{"compound": "CrAl3", "system": "(0001) surface slab, ca. 9 Å thick", "method": "LDA", "work function [eV]": 4.6}
{"compound": "Ni2Sn3", "system": "(0001) film, about 12 Å thick, with Ge for the outermost Sn", "method": "MGGAC", "work function [eV]": 4.8}
{"compound": "Pd8SbTe2(100)", "space_group": "C2/m, monoclinic", "system": "7.1 Å thick film", "method": "PBEsol", "work function [eV]": 4.5}
{"compound": "TaPt5(010)", "space_group": "Cmmm, orthorhombic", "system": "17.7 Å thick film", "method": "r²SCAN+SOC", "work function [eV]": 4.9}
{"compound": "Ba2PdGe", "system": "(11-20) surface slab, approximately 9 Å thick, indexed in the ordered unit cell, with Au on the outermost Pd sites", "method": "GAM", "work function [eV]": 2.8}
{"compound": "Zr2Ru3PdSi3", "space_group": "Amm2", "system": "(110) surface, 5.3 Å film", "method": "r²SCAN+SOC", "work function [eV]": 3.9}
{"compound": "Ba2Ag6As5(101)", "space_group": "I4/mmm, tetragonal", "system": "4.5 Å thick film", "method": "r2SCAN", "work function [eV]": 2.8}
{"compound": "TaIrNiZn(100)", "space_group": "I-4m2, tetragonal", "system": "7.8 Å thick film", "method": "r2SCAN", "work function [eV]": 4.8}
{"compound": "VNi", "space_group": "P4/nmm", "system": "(110) surface, 10.4 Å film", "method": "r²SCAN+rVV10", "work function [eV]": 4.9}
{"compound": "HfNi2As2(11-20)", "space_group": "P-3m1, trigonal", "system": "5.9 Å thick film", "method": "LDA", "work function [eV]": 4.9}
{"compound": "EuIr2Si2(100)", "space_group": "I4/mmm, tetragonal", "system": "8.1 Å thick film", "method": "PBEsol", "work function [eV]": 4.2}
{"compound": "TaW2Mo8", "space_group": "C2/m", "system": "(110) surface, 4.1 Å film", "method": "EV93", "work function [eV]": 3.6}
{"compound": "MgV5Ru6", "system": "(001) surface slab, parent-cubic {110} orientation, thickness of about 13 Å, with replacement of the outermost ruthenium by osmium", "method": "PBEsol", "work function [eV]": 5.0}
{"compound": "Mn2FeCo(11-20)", "space_group": "R3m, rhombohedral", "system": "6.1 Å thick film", "method": "PBEsol", "remark": "doubtful", "work function [eV]": 4.2}
{"compound": "VCrFe(100)", "space_group": "P4/nmm, tetragonal", "system": "7.1 Å thick film", "method": "PBEsol", "remark": "doubtful", "work function [eV]": 4.1}
{"compound": "TiPdAu2", "space_group": "Pmmn", "system": "(100) surface, 7.0 Å film", "method": "PBEsol", "work function [eV]": 4.9}
{"compound": "AuPd2InSn2", "space_group": "P-3m1", "system": "(11-20) surface, 6.8 Å film", "method": "r2SCAN", "work function [eV]": 4.5}
{"compound": "ScPt2Si2(100)", "space_group": "P4/nmm, tetragonal", "system": "9.7 Å thick film", "method": "HSE06", "work function [eV]": 4.6}
{"compound": "MoO2", "system": "(110) film, about 10 Å thick", "method": "PBEsol", "work function [eV]": 5.3}
{"compound": "Sc8PdCu2(110)", "space_group": "C2/m, monoclinic", "system": "4.5 Å thick film", "method": "PBEsol", "work function [eV]": 3.1}
{"compound": "TiNb2Mo3(010)", "space_group": "Amm2, orthorhombic", "system": "4.6 Å thick film", "method": "HISS+SOC", "work function [eV]": 4.5}
{"compound": "CN", "system": "(010) surface slab, thickness ≈ 11 Å, Ge substituted for the outermost C", "method": "PBEsol+SOC", "work function [eV]": 4.9}
{"compound": "Ti2TaMo3", "system": "(110) surface slab, ca. 9 Å thick", "method": "PBEsol", "work function [eV]": 4.6}
{"compound": "VSnPtSe6", "space_group": "Cm", "system": "sheet, 2 layers", "method": "LDA", "work function [eV]": 5.6}
{"compound": "LaIr2Ga2", "space_group": "P4/nmm", "system": "(100) surface, 6.4 Å film", "method": "BLYP", "work function [eV]": 3.4}
{"compound": "Ta2NbW3", "space_group": "Cmmm", "system": "(010) surface, 13.6 Å film", "method": "HSE06", "work function [eV]": 4.8}
{"compound": "W5Mo3(110)", "space_group": "P4/mmm, tetragonal", "system": "8.9 Å thick film", "method": "r2SCAN", "work function [eV]": 4.8}
{"compound": "ZrRhAu", "space_group": "I4mm", "system": "(110) surface, 12.1 Å film", "method": "r²SCAN+SOC", "work function [eV]": 4.3}
{"compound": "La5NS4(110)", "space_group": "I4/mmm, tetragonal", "system": "8.6 Å thick film", "method": "r²SCAN+rVV10", "work function [eV]": 2.0}
{"compound": "In2Sn5", "space_group": "Immm", "system": "(100) surface, 5.0 Å film", "method": "GAM", "work function [eV]": 3.8}
{"compound": "MoReS3Te", "space_group": "Pm, monoclinic", "system": "two-dimensional structure, 3-layer stack", "method": "rVV10", "remark": "doubtful", "work function [eV]": 4.0}
{"compound": "TaMo6(100)", "space_group": "I4/mmm, tetragonal", "system": "4.7 Å thick film", "method": "r2SCAN", "work function [eV]": 3.7}